When TaNb (space group P4/nmm) (P4/nmm order with 25% unlike pairs) is calculated with RPBE (remark: doubtful: it includes the strain energy of another functional's geometry), the E_f is 0.00 eV atom⁻¹. When Au1 Cs2 I6 P1 (space group P4/mmm, tetragonal) is calculated with PBEsol, the E_f is -0.85 eV atom⁻¹.